First-principles data

Q: What does Boltzmann equation in the hybrid HSE06, with Ba's mass set to 87.6 give for AlBaO6SrTa (F-43m) (temperature: 300, mass of: Ba, mass: 87.6)?
A: The off-diagonal share of the phonon thermal conductivity at 300 K in an HSE06 BTE calculation with the mass of one atomic species changed is 5.75 %, the HSE06-BTE ratio of four-phonon to total scattering for heat-conducting modes at T = 300 K, with the mass of one atomic species altered is 8.6 %, the Λ_50% of κ_L accumulation (300 K, BTE, HSE06, one element's mass changed) is 31.0 nm, the a-axis phonon thermal conductivity κ_ph at T = 300 K from HSE06 Boltzmann transport with one element's mass artificially changed is 6.38 W/mK, the κ_L along b at 300 K (BTE, HSE06, one element's mass modified) is 6.38 W/mK and the HSE06 phonon thermal conductivity in the c direction at 300 K from the Boltzmann transport equation with the mass of one atomic species changed is 6.38 W/mK.

Q: What does Boltzmann equation in the hybrid HSE06, with Na's mass set to 62 give for CuNaO2 (C2/m) (temperature: 300, mass of: Na, mass: 62.0)?
A: The off-diagonal share of the phonon thermal conductivity at 300 K in an HSE06 BTE calculation with the mass of one atomic species changed is 2.30 %, the HSE06-BTE ratio of four-phonon to total scattering for heat-conducting modes at T = 300 K, with the mass of one atomic species altered is 13.9 %, the Λ_50% of κ_L accumulation (300 K, BTE, HSE06, one element's mass changed) is 11.9 nm, the a-axis phonon thermal conductivity κ_ph at T = 300 K from HSE06 Boltzmann transport with one element's mass artificially changed is 4.21 W/mK, the κ_L along b at 300 K (BTE, HSE06, one element's mass modified) is 28.34 W/mK and the HSE06 phonon thermal conductivity in the c direction at 300 K from the Boltzmann transport equation with the mass of one atomic species changed is 4.50 W/mK.

Q: What does Boltzmann equation in the hybrid HSE06, with Ga's mass set to 27 give for Al2GaN3 (Cmc2_1) (temperature: 300, grain: 20, mass of: Ga, mass: 27.0)?
A: The off-diagonal share of the phonon thermal conductivity at 300 K in an HSE06 BTE calculation with the mass of one atomic species changed is 0.45 %, the HSE06-BTE ratio of four-phonon to total scattering for heat-conducting modes at T = 300 K, with the mass of one atomic species altered is 2.1 %, the Λ_50% of κ_L accumulation (300 K, BTE, HSE06, one element's mass changed) is 418.5 nm, the a-axis phonon thermal conductivity κ_ph at T = 300 K from HSE06 Boltzmann transport with one element's mass artificially changed is 241.37 W/mK, the κ_L along b at 300 K (BTE, HSE06, one element's mass modified) is 254.54 W/mK and the HSE06 phonon thermal conductivity in the c direction at 300 K from the Boltzmann transport equation with the mass of one atomic species changed is 255.64 W/mK.

Task: estimate the Boltzmann equation in the hybrid HSE06, with Hf's mass set to 118.7 result for Hf2O9Ta2 (P2/m) (temperature: 300, grain: 20, mass of: Hf, mass: 118.7).
Answer: off-diagonal share of the phonon thermal conductivity at 300 K in an HSE06 BTE calculation with the mass of one atomic species changed 4.00 %, HSE06-BTE ratio of four-phonon to total scattering for heat-conducting modes at T = 300 K, with the mass of one atomic species altered 8.0 %, Λ_50% of κ_L accumulation (300 K, BTE, HSE06, one element's mass changed) 23.1 nm, a-axis phonon thermal conductivity κ_ph at T = 300 K from HSE06 Boltzmann transport with one element's mass artificially changed 15.08 W/mK, κ_L along b at 300 K (BTE, HSE06, one element's mass modified) 13.05 W/mK and HSE06 phonon thermal conductivity in the c direction at 300 K from the Boltzmann transport equation with the mass of one atomic species changed 5.57 W/mK

Q: What does Boltzmann equation in the hybrid HSE06, with N's mass set to 28 give for YN (P63/mmc) (temperature: 300, mass of: N, mass: 28.0)?
A: The off-diagonal share of the phonon thermal conductivity at 300 K in an HSE06 BTE calculation with the mass of one atomic species changed is 0.37 %, the HSE06-BTE ratio of four-phonon to total scattering for heat-conducting modes at T = 300 K, with the mass of one atomic species altered is 5.9 %, the Λ_50% of κ_L accumulation (300 K, BTE, HSE06, one element's mass changed) is 84.4 nm, the a-axis phonon thermal conductivity κ_ph at T = 300 K from HSE06 Boltzmann transport with one element's mass artificially changed is 27.08 W/mK, the κ_L along b at 300 K (BTE, HSE06, one element's mass modified) is 27.08 W/mK and the HSE06 phonon thermal conductivity in the c direction at 300 K from the Boltzmann transport equation with the mass of one atomic species changed is 61.10 W/mK.

Q: What does Boltzmann equation in the hybrid HSE06, with Y's mass set to 138.9 give for LaYO2(O2) (Cm) (temperature: 300, mass of: Y, mass: 138.9)?
A: The off-diagonal share of the phonon thermal conductivity at 300 K in an HSE06 BTE calculation with the mass of one atomic species changed is 2.54 %, the HSE06-BTE ratio of four-phonon to total scattering for heat-conducting modes at T = 300 K, with the mass of one atomic species altered is 5.0 %, the Λ_50% of κ_L accumulation (300 K, BTE, HSE06, one element's mass changed) is 27.7 nm, the a-axis phonon thermal conductivity κ_ph at T = 300 K from HSE06 Boltzmann transport with one element's mass artificially changed is 7.87 W/mK, the κ_L along b at 300 K (BTE, HSE06, one element's mass modified) is 7.38 W/mK and the HSE06 phonon thermal conductivity in the c direction at 300 K from the Boltzmann transport equation with the mass of one atomic species changed is 5.87 W/mK.

Q: What does Boltzmann equation in the hybrid HSE06, with Ge's mass set to 118.7 give for SnGeO4 (I41md) (temperature: 300, mass of: Ge, mass: 118.7)?
A: The off-diagonal share of the phonon thermal conductivity at 300 K in an HSE06 BTE calculation with the mass of one atomic species changed is 2.82 %, the HSE06-BTE ratio of four-phonon to total scattering for heat-conducting modes at T = 300 K, with the mass of one atomic species altered is 6.0 %, the Λ_50% of κ_L accumulation (300 K, BTE, HSE06, one element's mass changed) is 43.2 nm, the a-axis phonon thermal conductivity κ_ph at T = 300 K from HSE06 Boltzmann transport with one element's mass artificially changed is 14.28 W/mK, the κ_L along b at 300 K (BTE, HSE06, one element's mass modified) is 14.28 W/mK and the HSE06 phonon thermal conductivity in the c direction at 300 K from the Boltzmann transport equation with the mass of one atomic species changed is 27.14 W/mK.

Q: What does Boltzmann equation in the hybrid HSE06, with N's mass set to 10 give for Ga2GeN4Zn (I-42m) (temperature: 300, mass of: N, mass: 10.0)?
A: The off-diagonal share of the phonon thermal conductivity at 300 K in an HSE06 BTE calculation with the mass of one atomic species changed is 0.16 %, the HSE06-BTE ratio of four-phonon to total scattering for heat-conducting modes at T = 300 K, with the mass of one atomic species altered is 3.3 %, the Λ_50% of κ_L accumulation (300 K, BTE, HSE06, one element's mass changed) is 345.0 nm, the a-axis phonon thermal conductivity κ_ph at T = 300 K from HSE06 Boltzmann transport with one element's mass artificially changed is 101.22 W/mK, the κ_L along b at 300 K (BTE, HSE06, one element's mass modified) is 101.22 W/mK and the HSE06 phonon thermal conductivity in the c direction at 300 K from the Boltzmann transport equation with the mass of one atomic species changed is 106.74 W/mK.

Task: estimate the Boltzmann equation in the hybrid HSE06, with S's mass set to 16 result for Ga2SSi (I-42d) (temperature: 300, mass of: S, mass: 16.0).
Answer: off-diagonal share of the phonon thermal conductivity at 300 K in an HSE06 BTE calculation with the mass of one atomic species changed 1.48 %, HSE06-BTE ratio of four-phonon to total scattering for heat-conducting modes at T = 300 K, with the mass of one atomic species altered 10.5 %, Λ_50% of κ_L accumulation (300 K, BTE, HSE06, one element's mass changed) 133.6 nm, a-axis phonon thermal conductivity κ_ph at T = 300 K from HSE06 Boltzmann transport with one element's mass artificially changed 13.92 W/mK, κ_L along b at 300 K (BTE, HSE06, one element's mass modified) 13.92 W/mK and HSE06 phonon thermal conductivity in the c direction at 300 K from the Boltzmann transport equation with the mass of one atomic species changed 14.81 W/mK